Simulation summary

rhombohedral Bi2Se3 [R-3m] was studied in r²SCAN+SOC (remark: The undoped crystal's own electrons and holes change the coefficient by 10 μV/K or more up to 10¹⁸ per cm³ at 300 K, up to 10¹⁹ at 600 K and up to 10²⁰ at 900 K, and the second set's often at heavier doping and lower temperature too. Those values, of which some even have their sign reversed, hang on the gap, and on giving electrons and holes the same relaxation time. r2SCAN usually makes a gap too narrow. HSE06 gives these bands a gap of 0.09 eV), where its n_i at 300 K equals 4.7e+17 cm^-3, its n_i at 600 K equals 4.6e+18 cm^-3 and its n_i at 900 K equals 1.8e+19 cm^-3.
Within r²SCAN+SOC, hole transport in LiGaAs2O7 [C2, monoclinic] is found to have a 300 K Seebeck coefficient when doped to 1e+18 carriers per cubic centimeter of 705 μV K⁻¹, a 300 K Seebeck coefficient when doped to 1e+19 carriers per cubic centimeter of 507 μV K⁻¹, a 300 K Seebeck coefficient when doped to 1e+20 carriers per cubic centimeter of 311 μV K⁻¹ and a 300 K Seebeck coefficient when doped to 1e+21 carriers per cubic centimeter of 139 μV K⁻¹.